Simulation summary

Compound & Case & Functional & Remark & Initial-state chemical shift of the Ga 2p binding energy with respect to the defect-free host, averaged over 2 atoms located 3.0 Å from the center of the defect [eV] & Initial-state chemical shift of the Ga 2p binding energy with respect to the defect-free host, averaged over 2 atoms located 3.1 Å from the center of the defect [eV] & Initial-state chemical shift of the Ga 2p binding energy with respect to the defect-free host, averaged over 2 atoms located 3.6 Å from the center of the defect [eV] & Initial-state Ga 2p BE shift vs. pristine bulk (one atom, 3.7 Å from defect center) [eV] & Initial-state Ga 2p BE shift vs. pristine bulk (one atom, 4.1 Å from defect center) [eV] \\
\hline
β-gallia & Cl replacing O paired with Li replacing Ga, net charge -1, Ga and O sites with Ga–O bond lengths of 1.84–1.87 Å (×4) and 1.84–1.94 Å (×3) respectively & r²SCAN & such values missed their lab check, which had only other elements & -0.67 & 0.15 & -0.61 & -0.53 & -0.31 \\